DFT results

At the r²SCAN level, an O atom (bonded to 2 Ga and 2 Zn at 1.90 to 2.26 Å) in amorphous 1:3:6 indium-gallium-zinc oxide (defect-free, quenched sample 5) (remark: such values missed their lab check; a learned potential made the glass) shows a ¹⁷O quadrupolar coupling constant C_Q of 2.57 MHz and a ηQ of 0.60.
At the r²SCAN level, an O atom (bonded to 4 In; 2.81 Å from the defect) at an O vacancy (charge +2; the missing O was bonded to 4 In; nearest metals In at 1.8 Å, In at 2.3 Å, In at 2.5 Å, In at 2.8 Å and Ga at 3.5 Å) in amorphous indium gallium oxide with an atomic In:Ga ratio of 2:1 (remark: not checked against measurements; a learned potential made the glass; includes a lasting rearrangement of the glass; without the cell's charged background, about 0.2 eV higher per unit of positive charge; with the core hole its sign may differ) shows a ΔEB(O 1s, initial state) with respect to the pristine-film O average of 0.49 eV and an initial-state ΔBE(O 1s) vs. the same atom without the defect of 0.40 eV.
According to harmonic transition-state theory on rev-vdW-DF2, the reaction Ru(Me-amd)2(CO)2* → Ru(CH3NC(CH3)NCH2)(Me-amd)(CO)2* + H* on Al-terminated RuAl(100) precovered with 2.5 CH3 per nm² (1.61 nm² cell, Me-amd: N,N'-dimethylacetamidinate) (remark: this method missed its lab check on clean surfaces' barriers; the barrier may be far too high, as the path may not begin at the reactant's lowest pose; any barrier to entering the layer is left out; may be too fast, as any rise to the separated fragments isn't counted) has a log10(reaction probability per collision from the gas) at 300 °C, site blocking by the layer ignored of 0.0.
According to rev-vdW-DF2 on r2SCAN+rVV10 geometries, one Cd atom on suspended single-layer 1H-MoSe2 with one O substituting for Se on the upper side (remark: not checked against measurements) has a crossing barrier from the upper face to the lower face, with the landed adatom as initial state of 5.26 eV and a penetration barrier from below, relative to the landing site of 5.08 eV.
At the r2SCAN+rVV10 level, the band of the Si-O stretch of OH bonded to Hf and Si (one mode per cell) at the reacting site before the step O-HfCl3* + H2O → O-HfCl2(OH)* + HCl (earlier: HfCl4 binds at O-H and loses Cl as HCl) on hydroxylated α-cristobalite SiO2(101) (single silanols, 4.9 OH/nm²) (1.6 nm² cell) (remark: not checked against measurements; less sure, as it couples to atoms that were held) shows an IR intensity per cell with the field normal to the surface of 32 km/mol.
At the DFT-LDA level, (Y, V)-codoped t-HfO2 (P42/nmc) with dopants on 9.38% and 9.38% of cation sites, respectively (stress-free, one quasi-random Hf26Y3V3O64 cell) (remark: not checked against measurements) shows a shortest lattice parameter of the pseudocubic cell of 5.018 Å, an intermediate pseudocubic lattice constant of 5.049 Å and a longest pseudocubic lattice constant of 5.108 Å.
According to PBEsol on HSE06 geometries, F on O's site next to Y on Hf's site in HfZrO4 in Pc (polar orthorhombic phase, Hf and Zr in alternate (001) planes, charge -1, spin 1/2, on the O site with 1 Hf and 2 Zr at a mean 2.11 Å, about C1 symmetry, nucleus: Y with 7 O at 2.15 to 3.00 Å and 1 F at 2.32 Å, part of the defect, 3.9 Å from the atom with the most spin) (remark: this charge is never the stable one) has a Voronoi spin population of the atom of 0.002 electrons.
At the rev-vdW-DF2 level, an ordered monolayer of the carboxylic acid C11H5F17O2 (R-COOH → RCOO* + ½ H2, R = 1H,1H,2H,2H-perfluorodecyl) on bare Ag(111) surface (2.78 molecules per nm², 1 per cell) (remark: this kind of calculation missed its lab check; such tilts were far too large) shows a tail-group tilt (from surface normal) of 48 degrees.
According to r2SCAN+rVV10, the reaction Si-N + CH3OH → Si-OCH3 + H-N of one molecule with one Si-N bond in glassy Si2N2O (at one 1.72 Å bond picked as typical, with the attacked Si bonded to 4 N, and the leaving N to 3 Si at angles of 118° and 128° to the bond, at the transition state) (remark: a learned potential made the glass; other bonds change too; the attacked bond doesn't fully break) has a Bader charge on Si at the site of attack of 3.10 e, a Bader charge of the leaving nitrogen of -2.22 e, a Bader charge on the O atom of the molecule of -1.38 e and a net Bader charge on the transferring H of 0.58 e.
According to PBEsol ΔSCF on r2SCAN+rVV10 geometries, a C atom (in C8H13Pt; bonded to 3 H and Pt; one of 2 alike) of reacted Pt(MeCp)Me3 (split into C8H13Pt (on Ga and N) and CH3 (on Ga)) on clean (10-10) surface of GaN (coverage 1.01 per nm²) (remark: not checked against measurements; other products may be lower) has a core-level C 1s binding-energy shift (relative to C bonded to 3 H and Pt in gaseous Pt(MeCp)Me3) of -0.42 eV.
According to PBEsol on r2SCAN geometries, a Ge_Al center in Ti2AlC in P6_3/mmc (remark: not checked against measurements) has a Ge impurity formation energy, referenced to bulk Ge and bulk Al of -0.69 eV.
According to rev-vdW-DF2, the reaction Si3H8* → SiH3SiHSiH3* + H* on Si-terminated CoSi2(111) precovered with 2.7 Me-amd per nm² (1.49 nm² cell, Me-amd: N,N'-dimethylacetamidinate) (remark: the layer has a lower arrangement that the search missed; the surface itself rearranges; the layer rearranges into a higher form than its reference, and a lower one may exist) has a dTS(Si-H), breaking bond of 1.70 Å, a TS imaginary mode frequency with a frozen slab (absolute value) of 371 1/cm, a total net Bader charge of the adsorbed species in the TS geometry of -0.48 e and a ZPE correction to the forward barrier of -0.12 eV.